r2SCAN with semicore states gives an O atom (bonded to 2 In and 2 Zn at 1.97 to 2.23 Å) in a-InGaZnO (In:Ga:Zn = 5:1:3) (quenched structure 6, no defects) (remark: such values missed their lab check; a learned potential made the glass; the sign means little, as η is near 1) a ¹⁷O QCC (C_Q) of 1.92 MHz.

r2SCAN with semicore states predicts that an O atom (bonded to 2 In and 1 Ga at 1.88 to 2.15 Å) in a-InGaZnO (In:Ga:Zn = 3:2:1) (quenched structure 5, no defects) (remark: such values missed their lab check; a learned potential made the glass) has a ¹⁷O QCC (C_Q) of 5.62 MHz.